Calculated properties

## amorphous oxide with a metal composition of In:Ga:Zn = 3:1:2, O atom (bonded to 3 In and 1 Ga; 2.83 Å from the defect) at an O vacancy holding two H (charge 0; as two H on metals; the missing O was bonded to 1 In and 2 Zn; nearest metals Zn at 2.0 Å, In at 2.0 Å, Zn at 2.3 Å, In at 3.2 Å and Ga at 3.5 Å)
DFT (r2SCAN) results
remark: such values missed their lab check; a learned potential made the glass
¹⁷O quadrupole coupling constant (C_Q): 2.99 MHz
electric field gradient asymmetry parameter: 0.52

## Hf(NH3)Br adsorbed on Hf/N-terminated HfN(100)
rev-vdW-DF2 results
remark: this method missed its lab check
formation energy w.r.t. Hf(s) + HBr(g) + NH3(g) + H2(g): -1.99 eV

## amorphous In-Ga oxide (In:Ga = 3:1), O atom (neighbours In at 2.12 Å (which has 5 O), In at 2.16 Å (5 O), In at 2.27 Å (5 O), In at 2.34 Å (4 O); 3.14 Å from the defect) at an O vacancy with one H 2.3 Å away (charge -1; as H on metal; the missing O was bonded to 4 In; the metals nearest to the vacant site are Ga at 1.6 Å, In at 2.2 Å, In at 2.3 Å, In at 2.6 Å and In at 3.7 Å)
HSE06 on r²SCAN geometries results
remark: such values missed their lab check; a learned potential made the glass; it may ionize in a larger cell; metals trap two of the electrons, and in HSE06 such forms are almost never as stable as charge +1
¹⁷O quadrupole coupling constant (C_Q): -2.41 MHz
electric field gradient asymmetry parameter: 0.73

## the reaction HCl* + O* → OH* + Cl* on Si/Ti-terminated Ti5Si3(0001)
harmonic transition-state theory on rev-vdW-DF2 results
remark: this method missed its lab check on barriers; the program warned about an electronic state; an adsorbed atom has sunk below the surface
log10 k_fwd (s⁻¹ per site, unit coverages) at 200 °C: 9.1
log10 k_fwd (s⁻¹ per site, unit coverages) at 300 °C: 9.6
log10 k_fwd (s⁻¹ per site, unit coverages) at 400 °C: 10.0

## GaAs, point defect Cr(Ga), uncharged, 3 unpaired e⁻
PBEsol (partly with r²SCAN force constants) + T-matrix results
remark: not checked against measurements; leaves out scattering by the defect's spin or reorientation; rough, as its electronic state depends on the k-points
lowest phonon scattering resonance frequency (sharp or broad) from phase-shift analysis: 0.98 THz

## V_O near the amorphous-Al2O3/SnO(001) interface, 3.8 Å inside amorphous Al2O3 from interface 2, site coordinated by 3 Al, Fermi level at the valence band maximum of SnO, relative to O2 molecules
HISS results
remark: one site in one model; not checked against measurements
defect formation energy in charge state +1: 7.15 eV
defect formation energy in charge state 0: 7.07 eV

## adsorbed Al monomer on compressively strained Co(0001) (1.5%, biaxial)
transition-state theory on r²SCAN+rVV10 with RPBE's prefactor results
remark: not checked against measurements; only a scale, as the barrier is under 3 kT
per-path rate constant for hopping in the lowest-barrier direction at 400 °C: 1.6e+11 s⁻¹

## bilayer of boron phosphide on WSSe (Se-W-S from the bottom) in AbA Cb stacking, sites labeled bottom to top, uppercase for anions and lowercase for cations, strained to the same lattice parameter
optB86b-vdW results
remark: not checked against measurements
dipole potential step (upper vacuum relative to lower vacuum): -497.1 mV
interlayer shear mode (SM) frequency for rigid layers: 29.0 cm⁻¹
ω_LBM (rigid layers): 56.4 cm⁻¹